DFT results

| Compound | Space group | System | Method | Remark | Result | experimental value |
|---|---|---|---|---|---|---|
| SrTiNb2O8 | C2/m | on the lattice of SrGeNb2O8 | HSE06+BSE | - | lowest direct exciton binding energy 0.943 eV; lowest dipole-allowed exciton energy 3.867 eV; refractive index n at 589 nm with electron-hole interaction 2.102 | - |
| Ta₂O₅ (tantalum(V) oxide) | C2/m, no. 12 | -1% biaxial strain in the (100) plane | HSE06+BSE | - | lowest direct exciton binding energy 0.735 eV; lowest dipole-allowed exciton energy 3.626 eV; refractive index n at 589 nm with electron-hole interaction 2.170 | unstrained Ta2O5 (phase not stated): refractive index = 2.24 (single crystal, at 514.5 nm) |
| KTaF₆ (potassium hexafluorotantalate) | R-3m, no. 166 | - | HSE06+BSE | - | lowest direct exciton binding energy 3.848 eV; lowest dipole-allowed exciton energy 5.087 eV; refractive index n at 589 nm with electron-hole interaction 1.554 | - |
| Li₂O (lithia) | Fm-3m, no. 225 | -1% uniaxial strain along [001] | HSE06+BSE | - | lowest direct exciton binding energy 0.971 eV; lowest dipole-allowed exciton energy 6.149 eV; refractive index n at 589 nm with electron-hole interaction 1.827 | unstrained Li2O (antifluorite (C1), Fm-3m): refractive index = 1.644 (at 589 nm) |
| BeAgVO4 | I-4 | - | HSE06+BSE | - | lowest direct exciton binding energy 0.834 eV; lowest dipole-allowed exciton energy 2.932 eV; refractive index n at 589 nm with electron-hole interaction 2.196 | - |
| Mo3WO12 | Cm | +2.4% biaxial strain in the (001) plane, other dimensions held | HSE06+BSE | - | lowest direct exciton binding energy 0.509 eV | - |
| Bi₂BaO₆ | P-31m, no. 162 | - | HSE06+BSE | - | lowest direct exciton binding energy 0.578 eV | - |
| LaGe₂TaO₈ | I-4, no. 82 | - | HSE06+BSE | doubtful | lowest direct exciton binding energy 0.719 eV; lowest dipole-allowed exciton energy 4.395 eV; refractive index n at 589 nm with electron-hole interaction 2.210 | - |
| AlGa2AsO7 | Cm | on the lattice of AlGa2PO7 | HSE06+BSE | - | lowest direct exciton binding energy 0.660 eV; refractive index n at 589 nm with electron-hole interaction 1.834 | - |
| dolomite-type BaB₂SnO₆ | - | - | HSE06+BSE | - | lowest direct exciton binding energy 0.948 eV; refractive index n at 589 nm with electron-hole interaction 1.849 | - |
| AgScRb₂Cl₆ | Fm-3m, no. 225 | - | HSE06+BSE | - | lowest direct exciton binding energy 1.140 eV; lowest dipole-allowed exciton energy 3.894 eV; refractive index n at 589 nm with electron-hole interaction 1.872 | - |
| α-cristobalite-like carbon dioxide | P4₁2₁2, no. 92 | - | HSE06+BSE | - | lowest direct exciton binding energy 0.901 eV; lowest dipole-allowed exciton energy 8.252 eV; refractive index n at 589 nm with electron-hole interaction 1.807 | CO2 (solid, Pa-3): refractive index = 1.41 (at 589 nm) |
| Pb₂BaF₆ | Immm, no. 71 | - | HSE06+BSE | - | lowest direct exciton binding energy 1.075 eV; lowest dipole-allowed exciton energy 5.196 eV; refractive index n at 589 nm with electron-hole interaction 1.878 | - |
| TlCs₂Cl₃ | Immm, no. 71 | - | HSE06+BSE | - | lowest direct exciton binding energy 1.277 eV; lowest dipole-allowed exciton energy 3.826 eV; refractive index n at 589 nm with electron-hole interaction 1.928 | - |
| alpha-calcium fluoride | - | - | G0W0+BSE | - | lowest direct exciton binding energy 1.320 eV; lowest dipole-allowed exciton energy 9.753 eV; refractive index n at 589 nm with electron-hole interaction 1.521 | exciton binding energy = 1 eV (single crystal, from exciton peak to conduction band bottom, spectra accuracy about 0.6 eV, X-ray emission/quantum yield spectra), refractive index = 1.43 (typical value) |
| MoZn₃O₆ | R3, no. 146 | - | HSE06+BSE | - | lowest direct exciton binding energy 0.388 eV; lowest dipole-allowed exciton energy 2.851 eV; refractive index n at 589 nm with electron-hole interaction 2.488 | - |
| MgCsSbCl₆ | P312, no. 149 | - | HSE06+BSE | - | lowest direct exciton binding energy 1.129 eV; lowest dipole-allowed exciton energy 3.298 eV; refractive index n at 589 nm with electron-hole interaction 2.013 | - |
| ScLuB₂O₆ | R-3, no. 148 | on the lattice of LuAlB2O6 | HSE06+BSE | doubtful | lowest direct exciton binding energy 0.968 eV; lowest dipole-allowed exciton energy 6.065 eV; refractive index n at 589 nm with electron-hole interaction 1.931 | - |
| pyrochlore Sc2Si2O7 | Fd-3m | -3% biaxial strain in the (111) plane | HSE06+BSE | - | lowest direct exciton binding energy 0.798 eV; lowest dipole-allowed exciton energy 5.150 eV; refractive index n at 589 nm with electron-hole interaction 2.064 | unstrained Sc2Si2O7 (thortveitite, C2/m): refractive index = 1.793 (single crystal, at 589 nm, middle principal value) |
| MgSiO₃ (magnesium metasilicate) | C2/m, no. 12 | +2.4% biaxial strain in the (001) plane, other dimensions held | HSE06+BSE | - | lowest direct exciton binding energy 0.798 eV; lowest dipole-allowed exciton energy 5.649 eV; refractive index n at 589 nm with electron-hole interaction 1.751 | unstrained MgSiO3 (clinoenstatite): refractive index = 1.66 (at 589 nm, single value) |
| ordered RbTa₀.₅Nb₀.₅O₃ | Imm2, no. 44 | on the lattice of K2TaNbO6 | HSE06+BSE | - | lowest direct exciton binding energy 0.377 eV; refractive index n at 589 nm with electron-hole interaction 2.398 | - |
| hexagonal lithium peroxide | - | +2% biaxial strain in the (11-20) plane, other dimensions held | HSE06+BSE | - | lowest direct exciton binding energy 2.567 eV | - |
| AlSnCsF₆ | P1, no. 1 | - | HSE06+BSE | - | lowest direct exciton binding energy 1.475 eV; lowest dipole-allowed exciton energy 4.598 eV; refractive index n at 589 nm with electron-hole interaction 1.736 | - |
| 2H delafossite copper gallium oxide | - | - | HSE06+BSE | - | lowest direct exciton binding energy 0.365 eV; refractive index n at 589 nm with electron-hole interaction 2.491 | - |
| MgCa₂TeO₆ | C2/m, no. 12 | - | HSE06+BSE | - | lowest direct exciton binding energy 0.949 eV; refractive index n at 589 nm with electron-hole interaction 1.916 | - |
| Ti₂Sc₂O₇ | C2/m, no. 12 | - | G0W0+BSE | - | lowest direct exciton binding energy 1.153 eV; lowest dipole-allowed exciton energy 4.875 eV; refractive index n at 589 nm with electron-hole interaction 2.134 | - |
| TiMg₆O₈ | Fm-3m, no. 225 | -0.75% uniaxial strain along [001] | HSE06+BSE | - | lowest direct exciton binding energy 1.860 eV; lowest dipole-allowed exciton energy 3.870 eV; refractive index n at 589 nm with electron-hole interaction 1.899 | - |
| ordered Sc₀.₅Al₀.₅N | P-4m2, no. 115 | +2% biaxial strain in the (110) plane, other dimensions held | HSE06+BSE | - | lowest direct exciton binding energy 0.457 eV; refractive index n at 589 nm with electron-hole interaction 2.451 | - |
| Bi₂CsF₇ | Cmmm, no. 65 | - | HSE06+BSE | - | lowest direct exciton binding energy 0.980 eV; lowest dipole-allowed exciton energy 3.901 eV; refractive index n at 589 nm with electron-hole interaction 1.892 | - |
| RbKAgNbO4 | I-4 | - | HSE06+BSE | - | lowest direct exciton binding energy 1.238 eV; lowest dipole-allowed exciton energy 3.040 eV; refractive index n at 589 nm with electron-hole interaction 1.865 | - |
| Ca₅B₃O₉F | Cm, no. 8 | at 8 GPa | HSE06+BSE | - | lowest direct exciton binding energy 0.964 eV; refractive index n at 589 nm with electron-hole interaction 1.763 | - |
| Ba3B2Hf3O12 | P-62m | - | HSE06+BSE | - | lowest direct exciton binding energy 0.696 eV; refractive index n at 589 nm with electron-hole interaction 1.939 | - |